Calculated properties

PBEsol run on one adsorbed rhodium atom at a step with a triangular microfacet (B type) on the (0001) surface of ruthenium finished: distance to the nearest Ru atom (at the step's foot) = 2.50 Å, Bader charge (at the step's foot) = -0.20 e, magnitude of its Hirshfeld spin moment (at the step's foot) = 0.00 μB
PBEsol run on single W adatom on a single pseudomorphic layer of Ru on Rh(111) (remark: the added element's arrangement is assumed) finished: distance to the nearest Ru atom (at its lowest site) = 2.32 Å, height above the clean surface's outermost atom (at its lowest site) = 1.69 Å, Bader charge (at its lowest site) = 0.53 e, magnitude of its Hirshfeld spin moment (at its lowest site) = 0.00 μB, energy in the hcp hollow less that in the fcc hollow = -0.348 eV
rev-vdW-DF2 run on single Mo adatom on uncoated RuAl(110) finished: distance to the nearest Ru atom (at the easiest hop's saddle) = 2.20 Å, height above the clean surface's outermost atom (at the easiest hop's saddle) = 1.71 Å, Bader charge (at the easiest hop's saddle) = -0.21 e, magnitude of its Hirshfeld spin moment (at the easiest hop's saddle) = 0.00 μB